First-principles data

B2 NiAl (space group Pm-3m), Mo on Al's site
functional: r²SCAN
remark: not checked against measurements
isotropic principal value of the elastic dipole (positive if it expands the crystal): 5.2 eV

diamond cubic Si, substitutional Ag impurity, lowest-energy configuration for each charge state
functional: HSE
remark: the spin is unsure
isotropic principal value of the elastic dipole (positive if it expands the crystal) (charge 0): 3.5 eV

MgO (space group Fm-3m), Os on Mg's site, in its lowest form at each charge
functional: DD-r²SCAN
remark: not checked against measurements
isotropic principal value of the elastic dipole (positive if it expands the crystal) (charge 0): 2.6 eV

rock-salt CTi, Ti-site Cu
functional: GGA-PBEsol
remark: not checked against measurements
isotropic principal value of the elastic dipole (positive if it expands the crystal): -1.4 eV

B2 RuAl (space group Pm-3m), Mn on Al's site
functional: GGA-PBEsol
remark: not checked against measurements
isotropic principal value of the elastic dipole (positive if it expands the crystal): -1.7 eV

fluorite CaF2, F-site O, lowest-energy configuration for each charge state
functional: HSE
remark: not checked against measurements
isotropic principal value of the elastic dipole (positive if it expands the crystal) (charge -1, Fermi level at the valence band top): 3.1 eV

3C-CSi, Si-site Ta, lowest-energy configuration for each charge state
functional: DD-r²SCAN
remark: not checked against measurements
isotropic principal value of the elastic dipole (positive if it expands the crystal) (charge +1, Fermi level at the valence band top): 10.8 eV

zinc-blende GeSi, interstitial Cu, chemically ordered alloy, most stable configuration at every charge state
functional: DD-r²SCAN
remark: not checked against measurements
isotropic principal value of the elastic dipole (positive if it expands the crystal) (charge +1, Fermi level at the valence band top): 3.9 eV

diamond-cubic Ge, substitutional Al impurity, lowest-energy configuration for each charge state
functional: r²SCAN
isotropic principal value of the elastic dipole (positive if it expands the crystal) (charge -1, Fermi level at the valence band top): 1.0 eV

BN (space group F-43m, no. 216), B-site C, lowest-energy configuration for each charge state
functional: r²SCAN
remark: not checked against measurements
isotropic principal value of the elastic dipole (positive if it expands the crystal) (charge +1, Fermi level at the valence band top): -2.7 eV

zinc-blende AsGa, interstitial Ru, lowest-energy configuration for each charge state
functional: DD-r²SCAN
isotropic principal value of the elastic dipole (positive if it expands the crystal) (charge 0): 4.5 eV

bcc W, substitutional Mo impurity
functional: r²SCAN
remark: the same calculation in PBEsol missed its lab check
isotropic principal value of the elastic dipole (positive if it expands the crystal): -0.5 eV

fluorite-type NiSi2, Si-site P
functional: RPBE
remark: not checked against measurements
isotropic principal value of the elastic dipole (positive if it expands the crystal): 1.2 eV

face-centered cubic Al, substitutional Cr impurity
functional: RPBE
remark: the same calculation in PBEsol missed its lab check
isotropic principal value of the elastic dipole (positive if it expands the crystal): -3.2 eV

diamond (C), substitutional B impurity, lowest-energy configuration for each charge state
functional: DD-r²SCAN
isotropic principal value of the elastic dipole (positive if it expands the crystal) (charge -1, Fermi level at the valence band top): 5.3 eV